Calculations on a vacancy of N in h-BN (P63/mmc) (at the measured lattice, charge 0, spin 1/2, about Cs symmetry, nucleus: B with 2 N at 1.46 to 1.48 Å, 2.42 Å from the atom with the most spin, mean of 2 alike) with r²SCAN on HSE06 geometries yield a quadrupole coupling eQVzz/h of ¹¹B of 2.70 MHz and a net spin on the atom (in its Voronoi cell) of 0.179 electrons.

With r²SCAN on HSE06 geometries, we obtain for As on Si's site next to B on Si's site in alpha-quartz SiO2 (P3221) (charge -1, spin 1/2, about C1 symmetry, nucleus: B with 4 O at 1.45 to 1.49 Å, part of the defect, 2.9 Å from the atom with the most spin) (remark: this charge is never the stable one) a quadrupole coupling eQVzz/h of ¹¹B of -0.31 MHz and a net spin on the atom (in its Voronoi cell) of -0.003 electrons.